crystal & space group & case & functional & remark & result \\
\hline
Sc$_2$CS(11$\bar{2}$0) surface & No. 194 & 5.1 Å film & rev-vdW-DF2 & - & valence band maximum below the vacuum level 4.22 eV \\
ZnHf$_2$Si(110) surface & No. 11 & 8.9 Å film & HSE06 hybrid DFT & - & workfunction 4.01 eV \\
Mg4PdBi & C2/c & (001) surface, 5.3 Å film & r2SCAN+SOC & - & workfunction 3.90 eV \\
Al$_2$Ga$_2$PAs$_3$ & No. 8 & B replacing Ga (site 1 of 3), 25% B & HSE06 hybrid DFT & - & calculated widest gap in the density of states around E$_F$ 1.804 eV; calculated gap between the highest occupied and lowest unoccupied levels 1.804 eV \\
Bi$_4$Sc$_2$Ba$_3$(010) surface & No. 12 & 7.4 Å film & DFT (PBEsol) & - & mean nearest-neighbor separation 3.016 angstrom; film thickness measured between the outermost atomic centers 5.190 angstrom; minimum nearest-neighbour distance 2.752 angstrom \\
CdMgTe$_2$ & No. 123 & - & RPA@r2SCAN & - & ΔE$_{mix}$ vs. Fm$\bar{3}$m CdTe and Fm$\bar{3}$m MgTe 18.26 meV/atom \\
AlAg(100) surface & No. 129 & 4.3 Å film & r2SCAN+D3(BJ)+SOC & doubtful: it includes the strain energy of another functional's geometry & γ$_{surf}$ 1.36 J/m² \\
Mo$_6$YSe$_8$ & No. 148 & - & DFT (PBEsol) & - & electronic DOS in a window of about ±0.4 eV centered on the Fermi energy 0.322 states/eV per atom \\
TlCuZrSe3 & Cmcm & (110) surface, 3.7 Å film & HISS+SOC & doubtful: it includes the strain energy of another functional's geometry & γ$_{surf}$ 0.69 J/m² \\
Mn8Si & I4/mmm & (110) surface, 20.8 Å film & DFT (PBEsol) & doubtful & workfunction 4.83 eV \\
Al$_7$Cu & No. 225 & - & HSEsol & doubtful: the k-mesh, or the interpolation on it, may be too coarse & electronic DOS in a window of about ±0.4 eV centered on the Fermi energy 0.296 states/eV per atom \\
YCoGa & P-62m & (10-10) surface, 11.9 Å film & SOGGA & doubtful: it includes the strain energy of another functional's geometry & γ$_{surf}$ 1.75 J/m² \\